{"formula": "La₄InTe₃(100)", "sg": "I4/mmm", "case": "thickness t = 9.6 Å", "xc": "BLYP", "work function [eV]": 2.5}
{"formula": "MoN₂(112̄0)", "sg": "P6̄m2", "case": "thickness t = 8.7 Å", "xc": "LDA", "work function [eV]": 3.6}
{"formula": "IrPdGe₂(100)", "sg": "Pmn2₁", "case": "thickness t = 5.4 Å", "xc": "LDA", "work function [eV]": 5.0}
{"formula": "AuSnSb₂(100)", "sg": "Cmmm", "case": "thickness t = 5.9 Å", "xc": "PBEsol", "work function [eV]": 3.7}
{"formula": "RuB2", "sg": "Pmmn", "case": "(100) surface, 4.3 Å film", "xc": "WC", "work function [eV]": 5.0}
{"formula": "Y₃RuAl₃Sn₂(101̄0)", "sg": "P6̄2m", "case": "thickness t = 12.4 Å", "xc": "HSE06", "work function [eV]": 3.2}
{"formula": "HfNb₂Si₂(100)", "sg": "P4/mbm", "case": "thickness t = 10.2 Å", "xc": "LDA", "work function [eV]": 4.4}
{"formula": "Ta₄Mo", "case": "(100)-oriented slab, approximately 11 Å thick, {210} in cubic notation", "xc": "vdW-DF2", "work function [eV]": 4.3}
{"formula": "FeCoNi(110)", "sg": "P4/mmm", "case": "thickness t = 3.5 Å", "xc": "r²SCAN", "work function [eV]": 4.7}
{"formula": "Mn₂Ga₂Se₅", "sg": "P3̄m1", "case": "two-dimensional crystal, thickness of 2 layers", "xc": "r²SCAN", "remark": "not the ground state", "work function [eV]": 4.0}
{"formula": "La₃ScZn₄(110)", "sg": "P4/mmm", "case": "thickness t = 7.4 Å", "xc": "PBEsol", "work function [eV]": 3.3}
{"formula": "Ir₃InAl₂(110)", "sg": "P4/mmm", "case": "thickness t = 4.2 Å", "xc": "MS1", "work function [eV]": 4.9}
{"formula": "CaCuP₂", "case": "(100)-oriented slab, thickness ≈ 10 Å, indices referred to the ordered cell", "xc": "HSE06", "work function [eV]": 3.9}
{"formula": "RuNi₄Al₅(110)", "sg": "C2/m", "case": "thickness t = 7.7 Å", "xc": "PBEsol", "work function [eV]": 4.6}
{"formula": "La₃Cu₂Zn(110)", "sg": "P4/mmm", "case": "thickness t = 5.1 Å", "xc": "HISS", "work function [eV]": 2.6}
{"formula": "BaY₃Ru(001)", "sg": "Pmma", "case": "thickness t = 13.3 Å", "xc": "r2SCAN+SOC", "work function [eV]": 2.7}
{"formula": "Ba2Au2Sn", "sg": "Immm", "case": "(010) surface, 9.6 Å film", "xc": "HSE06", "remark": "doubtful", "work function [eV]": 3.2}
{"formula": "1T-CrTe₂", "case": "two-dimensional crystal, thickness of 3 layers", "xc": "r2SCAN+rVV10", "work function [eV]": 5.5}
{"formula": "Sc2GeTe", "sg": "R3m", "case": "(11-20) surface, 5.9 Å film", "xc": "MS-B86bl", "work function [eV]": 3.7}
{"formula": "rock-salt AmP(110)", "case": "thickness t = 8.0 Å", "xc": "HSEsol", "work function [eV]": 3.3}
{"formula": "Ta₂W₂VC₅(110)", "sg": "I4/mmm", "case": "thickness t = 4.4 Å", "xc": "r²SCAN", "work function [eV]": 3.7}
{"formula": "CaAu₂In₂(100)", "sg": "I4/mmm", "case": "thickness t = 8.6 Å", "xc": "PBEsol", "work function [eV]": 4.0}
{"formula": "LaCoPdP₂(110)", "sg": "P4/nmm", "case": "thickness t = 4.1 Å", "xc": "r²SCAN", "work function [eV]": 3.3}
{"formula": "Ti₅Ru₃(110)", "sg": "P4/mmm", "case": "thickness t = 6.5 Å", "xc": "PBEsol", "work function [eV]": 4.4}
{"formula": "Pd₄AuIn(100)", "sg": "C2/m", "case": "thickness t = 4.2 Å", "xc": "r2SCAN+SOC", "work function [eV]": 4.4}
{"formula": "Y4ZnGa3", "sg": "Imm2", "case": "(100) surface, 4.0 Å film", "xc": "r²SCAN", "work function [eV]": 2.8}
{"formula": "La3RhPt2In3", "sg": "P-62m", "case": "(10-10) surface, 6.6 Å film", "xc": "PBEsol", "work function [eV]": 2.8}
{"formula": "MoCo2Ni", "sg": "I-4m2", "case": "(100) surface, 7.1 Å film", "xc": "optB86b-vdW", "work function [eV]": 4.8}
{"formula": "CaScSe2", "case": "(100) film, about 8 Å thick ({110} on the underlying cubic axes), with Mg for the outermost Ca", "xc": "r²SCAN", "work function [eV]": 3.4}
{"formula": "CaLaO4", "sg": "Cm", "case": "(010) surface, 6.0 Å film", "xc": "AM05", "work function [eV]": 4.1}
{"formula": "TaAuAg", "sg": "P4/nmm", "case": "(110) surface, 4.0 Å film", "xc": "r2SCAN+SOC", "work function [eV]": 4.4}
{"formula": "V₆Mo₂Mn(010)", "sg": "C2/m", "case": "thickness t = 8.5 Å", "xc": "PBEsol", "work function [eV]": 4.8}